1. SrMgSi (strontium magnesium silicide) in Pnma, no. 62: HSE06 hybrid DFT calculated electronic band gap 0.4 eV